Calculated properties

interstitial O near the a-ZrO2/a-Al2O3 interface, 1.5 Å into the amorphous Al2O3 from interface 1, bonded to 1 Al + 3 Zr at charge +2, bonded to 3 Al + 1 Zr at charge -2 / r2SCAN (remark: one site in one model; a metastable level in HSE06; not converged with the cell's size; the same calculation in HSE06 missed its lab check) / 0/-1 trap level above the valence band edge of amorphous ZrO2 1.46 eV